Calculated properties

At the HSE06 ΔSCF on r2SCAN+rVV10 geometries level, a P atom (bonded to 3 H, and to Al of the surface) of intact adsorbed PH3 on AlN(0001) with 3/4 ML of F (1 ML = one per top-layer Al atom) (1.00 nm⁻² coverage) (remark: not checked against measurements; the slab has an unscreened polarization field; a bond of the surface opens) shows a core-level P 2p3/2 binding-energy shift (relative to P bonded to 3 H in gaseous PH3) of 0.25 eV.